Calculated properties

We ran r2SCAN on a pair made of sulfur at the carbon position and a nitrogen interstitial defect in 4H-SiC (4H phase, q = +1, C lattice site with 4 C–Si distances of 1.88–1.90 Å) (remark: such values missed their lab check) and found that its initial-state chemical shift of the carbon 1s binding energy for one atom 3.5 Å from the centre of the defect, referenced to the perfect lattice is 0.18 eV, its initial-state chemical shift of the carbon 1s binding energy for one atom 4.0 Å from the centre of the defect, referenced to the perfect lattice is 0.65 eV, its initial-state C 1s core-level binding-energy shift relative to the perfect crystal (single atom 4.2 Å from the defect center, lower value of the 2 inequivalent sites at that distance) is 0.17 eV and its initial-state ΔE_B(C 1s) w.r.t. perfect crystal (one atom at r = 4.2 Å from defect center, higher-valued of 2 site types at this r) is 0.61 eV.